Calculated properties

According to DFT-HSE06, Sb$_{2}$CrO$_{2}$Se$_{3}$ (space group I4/mmm) has an E$_{f}$ of -0.59 eV/atom. According to optB86b-vdW, the Fe-Co-Pd compound FeCo$_{3}$Pd$_{2}$ (space group P2/m) (remark: doubtful: it includes the strain energy of another functional's geometry) has an E$_{f}$ of 0.07 eV/atom.